Calculated properties

Within optB86b-vdW, a two-dimensional structure of WSTe is found to have an electron affinity of 3.88 eV. Within r2SCAN meta-GGA, the (100) facet of ordered Ga0.4Al0.6As0.6Sb0.4 (space group Imm2) (8.3 Å thin film) is found to have an electron affinity of 4.03 eV.